When the H interstitial paired with Fe replacing Ga in gallium nitride is calculated with HSE06, the binding energy (positive if they attract) (Fe_Ga(0) + H_i(+1) → Fe_Ga–H_i(+1)) is 0.22 eV and the binding energy (positive if they attract) (Fe_Ga(-1) + H_i(+1) → Fe_Ga–H_i(0)) is 1.58 eV.
When Mg replacing Al paired with Mg replacing Al in rhombohedral lanthanum aluminate is calculated with PBE0 (remark: the host may rearrange around Mg_Al–Mg_Al(+2)), the binding energy (positive if they attract) (Mg_Al(+1) + Mg_Al(+1) → Mg_Al–Mg_Al(+2)) is 0.51 eV.
We ran HSE06 on Ti replacing Zr paired with Ca replacing Zr in monoclinic zirconia (remark: the host may rearrange around Ca_Zr–Ti_Zr(0); the host may rearrange around Ca_Zr(0)) and found that its binding energy (positive if they attract) (between neutral defects) is 0.51 eV.
When a Ti monovacancy paired with Nb replacing Ti in rutile titanium dioxide (P4₂/mnm) is calculated with HSE06 (remark: sensitive to the host's soft mode; the host may rearrange around Nb_Ti–v_Ti(0); the host may rearrange around v_Ti(0)), the binding energy (positive if they attract) (between neutral defects) is 2.01 eV.
We ran HSE06 on the H interstitial paired with Al replacing Si in alpha-quartz silica and found that its binding energy (positive if they attract) (Fermi level at the valence band's top) is 0.46 eV, its binding energy (positive if they attract) (Fermi level at mid-gap) is 1.79 eV and its binding energy (positive if they attract) (between neutral defects) is 6.04 eV.
When Sc replacing Hf paired with La replacing Zr in ordered Hf₀.₅Zr₀.₅O₂ (Pc) (chemically ordered alloy) is calculated with PBE0, the binding energy (positive if they attract) (La_Zr(0) + Sc_Hf(0) → La_Zr–Sc_Hf(0)) is 1.00 eV and the binding energy (positive if they attract) (La_Zr(-1) + Sc_Hf(-1) → La_Zr–Sc_Hf(-2)) is -0.10 eV.
When Ta replacing Hf paired with Al replacing Hf in hafnium oxide (Pca2₁) is calculated with HSE06 (remark: the host may rearrange around Al_Hf(+1)), the binding energy (positive if they attract) (Al_Hf(+1) + Ta_Hf(+1) → Al_Hf–Ta_Hf(+2)) is 0.15 eV.
When the O interstitial paired with a substitutional Sb impurity in silicon is calculated with HSE06, the binding energy (positive if they attract) (Sb_Si(+1) + O_i(0) → Sb_Si–O_i(+1)) is -0.03 eV.